Within DFT-r2SCAN, the hexagonal In2Pt3Ba(30-31) surface (#191) is found to have a surface energy γ of 0.91 J/m². Within DFT-r2SCAN, the cubic AlGd3O(110) surface (#221) is found to have a surface energy γ of 1.19 J/m². The (132) surface of Zn3Te2Se (Imm2) was studied in DFT-r2SCAN, where its surface energy γ equals 0.34 J/m². the rhombohedral In2CaSe4(0001) surface (#166) was studied in r2SCAN+rVV10, where its surface energy γ equals 0.13 J/m².